Calculated properties

Crystal, Method, Distance to the closest Os atom at the foot of the step [Å], Atoms-in-molecules (Bader) charge at the step foot [e], Absolute value of the Hirshfeld magnetic moment at the step's foot [Bohr magnetons]
lone Au adatom on stepped Os(0001) at the B step (triangular microfacet), r2SCAN+rVV10, 2.70, -0.28, 0.00